Calculations on Mo3TeS2Se3 (Cm) with rev-vdW-DF2 (remark: doubtful: it includes the strain energy of another functional's geometry) yield a ΔE_mix vs. Cm MoSSe and Cm MoTeSe of 1.013 meV/atom.